Computed values

α-cristobalite SiO2(101) surface with 4.9 single silanol groups per nm², band of the Si-O stretch of OH bonded to Si (mixed with the motion of the slab's own bonds; bend of OH bonded to Si; 5 modes per cell) at the reacting site before the step Hf-O-H* + TiCl4 → Hf-O-TiCl3* + HCl (earlier: HfCl4 binds at O-H and loses Cl as HCl, then H2O replaces the grafted group's Cl with OH, releasing HCl (three times)), supercell cross-section 1.6 nm² / r²SCAN+rVV10 (remark: such values missed their lab check in r2SCAN+rVV10) / lower end of the band's harmonic frequency range 913 cm⁻¹ / ν̃_harm of the band's highest-wavenumber component 979 cm⁻¹ / harmonic frequency (E ⊥ surface) 939 cm⁻¹ / ω_harm (E ∥ surface) 945 cm⁻¹
amine-functionalized monoclinic HfO2(001) (3.8 bridging NH2 per nm², 3.8 bridging OH per nm²), band of the rock of NH2 bonded to two Hf (3 modes per cell) at the reacting site before the step N-H* + HfCl4 → N-HfCl3* + HCl, supercell cross-section 1.1 nm² / r²SCAN+rVV10 (remark: such values missed their lab check in r2SCAN+rVV10) / lower end of the band's harmonic frequency range 581 cm⁻¹ / ν̃_harm of the band's highest-wavenumber component 586 cm⁻¹
uncovered (0001) face of ruthenium, band of the C-C stretch of CH bonded to two C and Co (mixed with the bend of CH bonded to two C and Co; the higher in wavenumber of 2 such; 2 modes per cell) at the reacting site after the step CoCp(CO)2 → Co(C5H5)(CO)* + CO*, supercell cross-section 1.0 nm² / r²SCAN+rVV10 (remark: such values missed their lab check in r2SCAN+rVV10; the product may have lower forms) / lower end of the band's harmonic frequency range 1365 cm⁻¹ / ν̃_harm of the band's highest-wavenumber component 1373 cm⁻¹
amorphous InGaZnO4 with a surface OH density of 6.9 nm⁻², band of the bend of OH bonded to Ga and In (the 3rd highest in wavenumber of 3 such; 2 modes per cell) at the reacting site before the step O-H* + AlMe3 → O-AlMe2* + CH4, supercell cross-section 1.2 nm² / r²SCAN+rVV10 (remark: such values missed their lab check in r2SCAN+rVV10; one small patch, and a learned potential made the glass) / lower end of the band's harmonic frequency range 800 cm⁻¹ / ν̃_harm of the band's highest-wavenumber component 815 cm⁻¹